DFT results

formula; space group; system; method; remark; result
ZrReSe₄; C2/m; freestanding sheet, 1 layer; r²SCAN; -; electron work function 5.47 eV
ScZrPSe (11-20); R3m; 7.3 Å film; HISS; -; calculated energy band gap 0.00 eV
HgGaSbTe (11-20); R3m; 6.6 Å film; r²SCAN; -; "mean NN distance 2.659 Å; geometric slab thickness excluding atomic radii 4.924 Å; shortest interatomic contact 2.593 Å"
BaIr₂BP; I4mm; neutral P-site vacancy (V_{P}), 25-atom cell, from the pure elements; HSE06; doubtful: it includes the strain energy of another functional's geometry; energy of formation 3.17 eV
ZrVSe₄; P2/m; -; rVV10+SOC; -; "electronic density of states near the Fermi level (within about 0.2 eV) 0.543 states/eV per atom; max. atomic spin moment m_s 1.262 μB; largest single-atom μ_orb (magnitude) 0.028 μB"
ordered CdSe₀.₅S₀.₅; Cmmm; -; PBEsol; -; "isotropic shear modulus μ (Hill approximation) 8.40 GPa; aggregate Young's modulus Y (VRH) 23.90 GPa; ΔH_mix relative to CdSe (P42/mnm) and CdS (P42/mnm) 2.737 meV atom⁻¹; v_L (polycrystal) 3.547 km s⁻¹; transverse elastic wave velocity in the polycrystal 1.296 km s⁻¹; elastic Debye temperature θ_D 144.5 K"
LaZrNi₂Ge₂ (11-20); P-3m1; 8.3 Å film; PBEsol; -; electronic density of states near the Fermi level (within about 0.2 eV) 0.816 states/eV per atom
LiPVO₄F; P-1; Mo substitutional on vanadium (Mo_{V}) (site 1 of 2), 25% Mo; r²SCAN; doubtful: the result may have an error that comes from the set-up or the analysis; calculated widest band gap in the vicinity of the Fermi level 0.833 eV
NbMo (110); Fd-3m; 9.0 Å film; HSE06; doubtful; electronic density of states near the Fermi level (within about 0.2 eV) 0.705 states/eV per atom
Al3BP2As2; Pmm2; Cd substituting for Al (next to 4 As), 1 in 12; r²SCAN; -; "calculated widest band gap in the vicinity of the Fermi level 0.777 eV; calculated HOMO-LUMO energy gap ΔE_HL 0.000 eV"
Ga₆P₄AsSb; Pm; Si substitutional on As (Si_{As}), 1 in 4; HSE06; doubtful: it includes the strain energy of another functional's geometry; energy of substitution 1.49 eV
PtSbSe (010); Pmn2₁; 15.5 Å film; HSEsol; doubtful: it includes the strain energy of another functional's geometry; surface formation energy 1.37 J/m²
SrAuZn₂Ge; Fmm2; -; HSE06; -; electronic density of states near the Fermi level (within about 0.4 eV) 0.277 states/eV per atom
Pd2AgSn4; R-3m; (10-11) surface, 3.7 Å film; PBEsol; -; electron work function 4.33 eV
Ca₆Zn₅Sn; Immm; neutral C at an interstitial site (Cᵢ), 24-atom cell; HISS; -; electronic density of states near the Fermi level (within about 0.4 eV) 0.371 states/eV per atom
Cs2Se; -; (010) film, about 10 Å thick; LDA; -; E_vac − E_CBM 1.30 eV